Computed values

BeHg$_3$S$_4$ in P$\bar{4}$3m, No. 215, under 0.5 GPa pressure
functional: rSCAN
volume: 22 Å³ per atom

perovskite LuGaO3 in Pnma
functional: r2SCAN
volume: 11 Å³ per atom

CGe$_7$ in P$\bar{4}$3m, No. 215, under biaxial strain of +1.6% in the (111) plane
functional: r2SCAN
volume: 20 Å³ per atom

Al$_6$Si$_5$ in R$\bar{3}$c, No. 167, under 10 GPa pressure
functional: r2SCAN
volume: 17 Å³ per atom